Computed values

one Pd atom on free-standing monolayer h-BN with a four-atom hole (one B and its three neighbours) (where it lands) was studied in r2SCAN+rVV10, where its Bader charge of Pd equals -0.29 e, its Hirshfeld moment of Pd equals 0.00 μB, its net spin moment equals 0 μB and its shortest Pd-B distance equals 2.05 Å.
Within r²SCAN, Pd on Ru's site at the coherent twin boundary on (10-11) in Ru [P63/mmc] is found to have a Bader charge of Pd (on the tighter site in the fault plane) of -0.31 e, a distance from Pd to its nearest atom (on the tighter site in the fault plane) of 2.575 Å, a Bader charge of Pd (far from the fault) of -0.28 e, a distance from Pd to its nearest atom (far from the fault) of 2.674 Å and a relaxation volume (far from the fault) of 1.2 Å³.